Calculated properties

SiClI2 adsorbed on C49 TiSi2(021) with Si termination (a < c < b setting); rev-vdW-DF2 (remark: this method missed its lab check; the surface itself rearranges; an adsorbate has partly split); formation energy referenced to gas-phase HCl, SiH4, HI and H2: -3.51 eV
N(CH3)2 on the mixed cobalt/silicon-terminated CoSi (100) surface; rev-vdW-DF2 (remark: this method missed its lab check); formation energy relative to CH4(g), NH3(g) and H2(g): 0.76 eV
Ta(HN(CH3)2)(N(CH3)2)(NH) adsorbed on N-terminated ε-TaN(10-11); optB88-vdW//rev-vdW-DF2 (remark: the same calculation in rev-vdW-DF2 missed its lab check); reaction energy to form it from solid tantalum and gaseous CH4, NH3 and H2: -0.78 eV
Ru(0001) with adsorbed N(CH3)2; optB88-vdW//rev-vdW-DF2 (remark: the same calculation in rev-vdW-DF2 missed its lab check); formation energy relative to CH4(g), NH3(g) and H2(g): 0.87 eV
surface-bound CHC on (210)-oriented HfSi (silicon termination, axial lengths b < c < a); rev-vdW-DF2 (remark: this method missed its lab check); E_f (vs. CH4(g), H2(g)): 2.87 eV
an O vacancy near the interface of monoclinic HfO2(001) on amorphous SiO2, 3.4 Å into the monoclinic HfO2 from interface 1, at a site bonded to 3 Hf, Fermi level at the VBM of monoclinic HfO2, against O2 molecules; HISS (remark: one site in one model; a nearby site is lower; a lower state of another sort isn't counted; not checked against measurements); formation energy of the defect with charge q = +1: 2.14 eV
one N atom replacing one O atom in amorphous In-Zn oxide (In:Zn atomic ratio 2:1), O site with original O–In bond lengths of 2.05, 2.10, 2.20 and 2.34 Å, E_F at the CBM, referenced to ½N2 and ½O2; DFT-HSE06 (remark: a learned potential made the glass; not checked against measurements, and a related check on crystals missed; a single hole may be bound too weakly; one site in one model); formation energy at charge 0: 5.16 eV
adsorbed CH3N(CH2)CH3 on Al-terminated Al3Ta(110); r2SCAN+rVV10//rev-vdW-DF2 (remark: the same calculation in rev-vdW-DF2 missed its lab check); formation energy relative to CH4(g), NH3(g) and H2(g): 2.13 eV